Simulation summary

Formula & Space group & Case & Method & Remark & Result \\
\hline
NbCoMo4 & Cmm2 & on the lattice of NbWMo4 & HSE & - & calculated electronic band gap 0.00 eV \\
orthorhombic V2GeSi3 & Amm2 & - & r²SCAN & - & λ 0.260; 300 K electron mean free path 10.25 nm \\
hexagonal GaCuHf & P-6m2 & - & GGA-PBEsol & - & formation energy per atom -0.44 eV atom⁻¹ \\
tetragonal NiTa & P4/nmm & -0.75% isotropic strain within the (001) plane & mBEEF & - & cell volume per atom 13.8 A^3/atom \\
tetragonal MgTl2SiS4 & I-42m & at the lattice parameters of K2MgSiS4 & GGA-PBEsol & without LO-TO splitting & highest optical phonon frequency at Γ 499 cm⁻¹ \\
YRhC2 & Amm2 & -1% uniaxial strain along [010] & GGA-PBEsol & - & calculated electronic band gap 0.00 eV \\
hexagonal Al3ZnTi3Si2 & P-62m & at the lattice parameters of Sc3ZnAl3Si2 & HSE & - & N(E) within ~0.2 eV of EF 0.444 states/eV per atom; spin polarization near EF 29.92 %; maximum spin magnetic moment on a single atom 0.884 μB \\
tetragonal GaAlIr4Sr4Si2 & I4mm & - & HSE & - & calculated electronic band gap 0.00 eV \\